DFT results

crystal & case & theory & remark & result \\
\hline
adsorbate-free CoSi$_{2}$(111) cut to expose an intact Si-Co-Si sandwich layer & surface Co atom (bonded to H and 7 Si; 0.5 Å below the adsorbate-free surface's top heavy atom) beside adsorbed atomic H, coverage 0.91 per nm² & r²SCAN on r²SCAN+rVV10 geometries & - & ground-state partial charge on Co from Bader analysis -0.91 e; Bader charge of Co with the core hole (hole charge included) -0.66 e \\
adsorbate-free Co (0001) facet & surface Co atom (bonded to 9 Co, and to Ga of the adsorbate; level with the adsorbate-free surface's top heavy atom; one of 3 alike) beside reacted GaEt3 (split into C4H10Ga (on Co) and C2H5 (on Co)), coverage 1.19 per nm² & r²SCAN on r²SCAN+rVV10 geometries & other products may be lower & ground-state partial charge on Co from Bader analysis -0.07 e; Bader charge of Co with the core hole (hole charge included) -0.16 e; Co local magnetic moment (spin part, ground state) 1.79 μB; on-site spin magnetic moment μ$_{s}$ of Co (XPS final state, with core hole) 0.48 μB \\